{"formula": "adlayer of iPr-amd on Ni/Si-terminated NiSi(010) (axes b < a < c)", "case": "1.73 nm² cell, iPr-amd: N,N'-diisopropylacetamidinate", "xc": "RPBE//rev-vdW-DF2", "remark": "not checked against measurements", "adlayer formation energy per adsorbate at 0.6 nm⁻², from CH4(g), NH3(g) and H2(g) [eV]": 7.78, "adlayer formation energy per adsorbate at 1.2 nm⁻², from CH4(g), NH3(g) and H2(g) [eV]": 8.15, "adlayer formation energy per adsorbate at 1.7 nm⁻², from CH4(g), NH3(g) and H2(g) [eV]": 8.61}
{"formula": "an adlayer of atomic Br on Si-terminated C49-TiSi2(021) (axes a < c < b)", "case": "1.36 nm² cell", "xc": "r2SCAN+rVV10//rev-vdW-DF2", "remark": "not checked against measurements; at best metastable in rev-vdW-DF2; may be far too high, as forms that rebuild the surface were set aside", "mean formation energy per adsorbate at 11.1 per nm², against Br2(g) [eV]": -1.43}
{"formula": "an adlayer of (CH3)3CN on Si-terminated hexagonal MoSi2(10-11)", "case": "1.78 nm² cell", "xc": "rev-vdW-DF2", "remark": "not checked against measurements", "adlayer formation energy per adsorbate at 3.9 nm⁻², from CH4(g), NH3(g) and H2(g) [eV]": 2.27}
{"formula": "an adlayer of CH3CH(CH2)CH3 on Al/Ir-terminated IrAl(110)", "case": "1.02 nm² cell", "xc": "RPBE//rev-vdW-DF2", "remark": "not checked against measurements; at best metastable in rev-vdW-DF2; a forced packing, past saturation", "integral formation energy per adsorbate at 7.8 nm⁻², CH4(g)/H2(g) references [eV]": 7.00}